r²SCAN+rVV10 gives a ferroelectric o-phase (Pca21) Hf0.5Zr0.5O2 (001) layer between two grounded Ti-terminated TiN (111) contacts (8 cation planes thick, ordered alloy, rock-salt TiN strained to fit the film, abrupt single-domain model, polarization counted from cubic fluorite, polarized from bottom to top, with one added H atom in the bottom electrode, one per 79 Å², neutral cell, planes counted from the interface that the polarization points away from) (remark: not checked against measurements; the film became distorted at an interface) an out-of-plane polar cation–anion displacement δz in cation plane 2 of 0.25 Å, an out-of-plane polar cation–anion displacement δz in cation plane 3 of 0.26 Å, an out-of-plane polar cation–anion displacement δz in cation plane 4 of 0.27 Å, an out-of-plane polar cation–anion displacement δz in cation plane 5 of 0.26 Å, an out-of-plane polar cation–anion displacement δz in cation plane 6 of 0.26 Å and an out-of-plane polar cation–anion displacement δz in cation plane 7 of 0.18 Å.
r²SCAN+rVV10 predicts that a shorted capacitor of polar (Pca21) HfO2 (001) between O-ended IrO2(100) electrodes (8 cation planes thick, rutile IrO2 strained to fit the film, abrupt single-domain model, polarization counted from cubic fluorite, polarized from bottom to top, with one O moved from the film's outermost layer into the electrode at the bottom interface, one per 79 Å², neutral cell, planes counted from the interface that the polarization points away from) (remark: not checked against measurements; the electrode is strained by up to 5.1%; the film became distorted at an interface) has an out-of-plane polar cation–anion displacement δz in cation plane 2 of 0.12 Å, an out-of-plane polar cation–anion displacement δz in cation plane 3 of 0.20 Å, an out-of-plane polar cation–anion displacement δz in cation plane 4 of 0.21 Å, an out-of-plane polar cation–anion displacement δz in cation plane 5 of 0.21 Å, an out-of-plane polar cation–anion displacement δz in cation plane 6 of 0.20 Å and an out-of-plane polar cation–anion displacement δz in cation plane 7 of 0.20 Å.
r²SCAN+rVV10 gives the Ru/o-ZrO2/Ru stack in short circuit ((111)-oriented Pca2_1 film, (0001)-oriented metal) (6 cation planes thick, hcp Ru strained to fit the film, abrupt single-domain model, polarization counted from cubic fluorite, with 1/2 O removed and 1/2 N added for each outermost cation at its top interface, polarized away from the top interface, planes counted from the interface that the polarization points away from) (remark: not checked against measurements) an out-of-plane polar cation–anion displacement δz in cation plane 2 of 0.18 Å, an out-of-plane polar cation–anion displacement δz in cation plane 3 of 0.19 Å, an out-of-plane polar cation–anion displacement δz in cation plane 4 of 0.19 Å, an out-of-plane polar cation–anion displacement δz in cation plane 5 of 0.19 Å and an out-of-plane polar cation–anion displacement δz in cation plane 6 of 0.24 Å.
r²SCAN+rVV10 gives the Nb/o-Hf0.5Zr0.5O2/Nb stack in short circuit ((001)-oriented Pca2_1 film, (110)-oriented metal) (8 cation planes thick, ordered alloy, bcc Nb strained to fit the film, abrupt single-domain model, polarization counted from cubic fluorite, polarized from bottom to top, with one O moved from the film's outermost layer into the electrode at the bottom interface, one per 79 Å², neutral cell, planes counted from the interface that the polarization points away from) (remark: not checked against measurements) an out-of-plane polar cation–anion displacement δz in cation plane 2 of 0.29 Å, an out-of-plane polar cation–anion displacement δz in cation plane 3 of 0.29 Å, an out-of-plane polar cation–anion displacement δz in cation plane 4 of 0.29 Å, an out-of-plane polar cation–anion displacement δz in cation plane 5 of 0.29 Å, an out-of-plane polar cation–anion displacement δz in cation plane 6 of 0.29 Å and an out-of-plane polar cation–anion displacement δz in cation plane 7 of 0.30 Å.
r²SCAN+rVV10 predicts that the Zr/o-Hf0.5Zr0.5O2/Zr stack in short circuit ((001)-oriented Pca2_1 film, (0001)-oriented metal) (8 cation planes thick, ordered alloy, hcp Zr strained to fit the film, abrupt single-domain model, polarization counted from cubic fluorite, polarized from bottom to top, with one O moved from the film's outermost layer into the electrode at the top interface, one per 79 Å², neutral cell, planes counted from the interface that the polarization points away from) (remark: not checked against measurements; the electrode is strained by up to 6.6%; an electrode reconstructed) has an out-of-plane polar cation–anion displacement δz in cation plane 2 of 0.31 Å, an out-of-plane polar cation–anion displacement δz in cation plane 3 of 0.31 Å, an out-of-plane polar cation–anion displacement δz in cation plane 4 of 0.31 Å, an out-of-plane polar cation–anion displacement δz in cation plane 5 of 0.31 Å, an out-of-plane polar cation–anion displacement δz in cation plane 6 of 0.32 Å and an out-of-plane polar cation–anion displacement δz in cation plane 7 of 0.32 Å.
r²SCAN+rVV10 predicts that a shorted capacitor of polar (Pca21) Hf0.5Zr0.5O2 (001) between RuAl(110) electrodes (8 cation planes thick, ordered alloy, CsCl-type RuAl strained to fit the film, abrupt single-domain model, polarization counted from cubic fluorite, with 1/2 N added for each outermost cation at its top interface, polarized away from the top interface, planes counted from the interface that the polarization points away from) (remark: not checked against measurements) has an out-of-plane polar cation–anion displacement δz in cation plane 2 of 0.27 Å, an out-of-plane polar cation–anion displacement δz in cation plane 3 of 0.28 Å, an out-of-plane polar cation–anion displacement δz in cation plane 4 of 0.28 Å, an out-of-plane polar cation–anion displacement δz in cation plane 5 of 0.29 Å, an out-of-plane polar cation–anion displacement δz in cation plane 6 of 0.29 Å and an out-of-plane polar cation–anion displacement δz in cation plane 7 of 0.30 Å.
r²SCAN+rVV10 gives a ferroelectric o-phase (Pca21) Hf0.5Zr0.5O2 (001) layer between two grounded Ta-terminated TaN (111) contacts (8 cation planes thick, ordered alloy, rock-salt TaN strained to fit the film, abrupt single-domain model, polarization counted from cubic fluorite, with 1/2 O removed and 1/2 N added for each outermost cation at its top interface, polarized toward the top interface, planes counted from the interface that the polarization points away from) (remark: not checked against measurements; an electrode reconstructed) an out-of-plane polar cation–anion displacement δz in cation plane 2 of 0.23 Å, an out-of-plane polar cation–anion displacement δz in cation plane 3 of 0.24 Å, an out-of-plane polar cation–anion displacement δz in cation plane 4 of 0.25 Å, an out-of-plane polar cation–anion displacement δz in cation plane 5 of 0.25 Å, an out-of-plane polar cation–anion displacement δz in cation plane 6 of 0.24 Å and an out-of-plane polar cation–anion displacement δz in cation plane 7 of 0.23 Å.
r²SCAN+rVV10 predicts that a short-circuited Ru(0001)/wurtzite AlN(0001)/Ru(0001) capacitor (8 cation planes thick, hcp Ru strained to fit the film, abrupt single-domain model, with 1/3 N removed for each outermost cation at its top interface, polarized away from the top interface, planes counted from the interface that the polarization points away from) (remark: not checked against measurements) has an out-of-plane polar cation–anion displacement δz in cation plane 2 of 0.59 Å, an out-of-plane polar cation–anion displacement δz in cation plane 3 of 0.60 Å, an out-of-plane polar cation–anion displacement δz in cation plane 4 of 0.60 Å, an out-of-plane polar cation–anion displacement δz in cation plane 5 of 0.60 Å, an out-of-plane polar cation–anion displacement δz in cation plane 6 of 0.60 Å and an out-of-plane polar cation–anion displacement δz in cation plane 7 of 0.60 Å.